With HSE, we obtain for the (110) surface plane of AgCu9 (space group Pmmm, No. 47) (slab thickness = 4.2 Å) a computed energy band gap of 0.00 eV. Calculations on a Zn substitutional on Al (Zn_Al) in IrAl2O6 (space group P4_2/mnm, No. 136) (1 of 8 replaced) with r²SCAN+SOC yield a substitutional energy of 5.75 eV. Calculations on the (110) surface plane of Zn3In (space group Cmcm, No. 63) (slab thickness = 9.7 Å) with v2-sregTM (remark: doubtful) yield a N(E) within ~0.2 eV of EF of 0.358 states/eV per atom. With r²SCAN+D3(BJ), we obtain for Au2ClF3 (space group C2) an alloy formation enthalpy from the Cmce parent compounds AuF2 and AuCl2 of -6.858 meV per atom. With BLYP, we obtain for TiMoGe2Si2 (space group F222, No. 22) a N(E) within ~0.4 eV of EF of 0.401 states/eV per atom. With PET-MAD-S 1.6 (machine-learned potential), we obtain for Cs4BeP2 (space group R-3m, No. 166) a V/N of 40.3 Å^3/atom. Calculations on a neutral Zr vacancy in C15 ZrFe2 (space group Fd-3m) (24-atom cell, Fe-rich) with r²SCAN yield an energy of formation of 2.69 eV. Calculations on the (110) surface plane of VCo8 (space group I4/mmm, No. 139) (slab thickness = 5.2 Å) with r²SCAN (remark: doubtful) yield a net magnetization of 1.39 μB per atom. With MS-B86bl, we obtain for the (110) surface of MgLa2Y (space group P4mm) (7.8 Å film) (remark: doubtful: it includes the strain energy of another functional's geometry) a surface formation energy of 0.79 J/m². With HISS, we obtain for the (100) surface plane of AuCu2In4 (space group C2/m, No. 12) (slab thickness = 10.7 Å) a computed energy band gap of 0.00 eV. With HSE12s, we obtain for a Hf substitutional on Mo (Hf_Mo) (site 3 of 3) in Ta6WMo5 (space group C2/m, No. 12) (1 of 10 replaced) a N(E) within ~0.4 eV of EF of 0.675 states/eV per atom. With r²SCAN, we obtain for SrPtAgGa2 (space group Cmme, No. 67) a N(E) within ~0.4 eV of EF of 0.498 states/eV per atom. Calculations on the (10-10) surface plane of Rb2CdSnCl6 (space group R-3, No. 148) (slab thickness = 4.4 Å) with DFT-LDA yield a computed lowest direct bandgap of 3.646 eV. With HSE, we obtain for Ti3Pt2NiGe3 (space group P3m1, No. 156) a computed largest energy gap near the Fermi level of 1.188 eV and a computed electronic gap between occupied and empty levels of 1.188 eV. With rev-vdW-DF2, we obtain for a Cd substitutional on Mg (Cd_Mg) in MgCuIn4 (space group I4/mcm, No. 140) (1 of 4 replaced) (remark: doubtful: it includes the strain energy of another functional's geometry) a substitutional energy of 0.17 eV. With r²SCAN, we obtain for the (110) surface plane of MgHfNi2Bi2 (space group I-42d, No. 122) (slab thickness = 6.5 Å) a work function Φ of 4.04 eV.